Computed values

substitutional C at an inner N site in a freestanding WSi₂N₄ monolayer
functional: rev-vdW-DF2
favoured charge state q for EF in the middle of the gap: -1 e

MoC [#187], vacancy-assisted osmium migration, on C's site, paired with a vacancy of C
functional: DFT (r2SCAN)
Bader atomic charge of osmium in the transition-state configuration: -0.77 e
magnetic moment of Os at the transition state: 0 μ_B
V_rel (saddle point): 16.7 Å3
minimum Os-Mo distance at the transition state: 2.28 Å
minimum Os-C distance at the transition state: 2.51 Å

GaInZnO₄ [#160], gadolinium-for-gallium substitution, ordered model, neutral, 1e20 defects/cm³
functional: PBEsol (partly with r2SCAN force constants) + T-matrix and Boltzmann transport
remark: the same calculation in r2SCAN missed its lab check; the real, disordered material conducts heat much less well
mean defect scattering rate of 0.5 THz phonons: 0.018 ns⁻¹
mean defect scattering rate of 1 THz phonons: 0.41 ns⁻¹
mean defect scattering rate of 1.5 THz phonons: 4.1 ns⁻¹
mean defect scattering rate of 2 THz phonons: 50 ns⁻¹
mean defect scattering rate of 3 THz phonons: 62 ns⁻¹
mean defect scattering rate of 4 THz phonons: 32 ns⁻¹

an extra Co atom in densified amorphous SiO2, charge 0, mean over cells' lowest sites
functional: DFT (r2SCAN)
remark: the glass is a bond-switching model
Co Bader charge: 0.91 e
total spin moment of the cell: 3 μ_B

amorphous InGaZnO_x (In/Ga/Zn molar ratio 1/2/1), O atom (neighbours Ga at 1.82 Å (which has 4 O), In at 2.11 Å (5 O), In at 2.18 Å (5 O); 3.09 Å from the defect) at an O vacancy (charge 0; the missing O was bonded to 2 In and 1 Ga; nearest metals Zn at 1.5 Å, Ga at 1.8 Å, In at 2.2 Å, In at 2.4 Å and In at 3.7 Å), 1 eV broadening, energy scale calibrated to ZnO's measured peak
functional: r2SCAN with half a core hole
remark: not checked against measurements; a learned potential made the glass
oxygen K-edge photoabsorption cross section at peak 1 of 2: 0.84 Mb
O K-edge XAS intensity at the top of peak 2 of 2 (as a cross section): 1.20 Mb

α-AlF3(01-12) at its fivefold site, ligand transfer F* + B(CH3)3 → CH3* + BF(CH3)2, which hands CH3 to a top Al atom (originally bonded to 5 F), 1.92 nm² cell
functional: r2SCAN+rVV10
qTS(Al) of the reacting atom (Bader): 2.61 e
qTS(F) of the reacting atom (Bader): -0.88 e
qTS(B) of the reacting atom (Bader): 2.04 e
qTS(C) of the reacting atom (Bader): -0.71 e

clean (111) surface of palladium, C atom (bonded to 3 H and O) of intact adsorbed MeOH, coverage 0.95 per nm²
functional: r2SCAN ΔSCF on r2SCAN+rVV10 geometries
remark: not checked against measurements
core-level C 1s binding-energy shift (relative to C bonded to 3 H and O in gaseous MeOH, after adding the adsorbate-free surface's work function): -1.31 eV
initial-state part of the C 1s shift (relative to C bonded to 3 H and O in gaseous MeOH, after adding the adsorbate-free surface's work function): 1.24 eV
final-state (screening) part of the C 1s shift (relative to C bonded to 3 H and O in gaseous MeOH, after adding the adsorbate-free surface's work function): -2.55 eV

tetragonal rutile SnO₂, nitrogen-for-oxygen substitution adjacent to a tantalum-for-tin substitution, in its lowest form at each charge
functional: DFT (r2SCAN)
remark: not checked against measurements
relaxation volume of the defect with charge 0: -0.1 Å3
rate of change of formation energy with (001) in-plane biaxial tensile strain at charge 0: -10 meV/%
strain derivative of the defect formation energy under uniaxial tension along [100], charge state 0: -2 meV/%